r²SCAN+rVV10 run on Cd2Zn2Hg2S3Se3 (Cm) (remark: doubtful: it includes the strain energy of another functional's geometry) finished: enthalpy of mixing ΔH_mix from the Cm end members Cd2Hg4S3Se3 and Cd2Zn4S3Se3 = 12.22 meV atom⁻¹